Computed values

r2SCAN meta-GGA run on (110)-oriented WPt5Cu4 surface (space group P4/mmm), 5.9 Å film finished: surface energy σ = 2.21 J m⁻²
HSE06 hybrid DFT run on (010)-oriented Ag2Te3 surface (space group Immm), 4.3 Å film (remark: doubtful: it includes the strain energy of another functional's geometry) finished: surface energy σ = 0.43 J m⁻²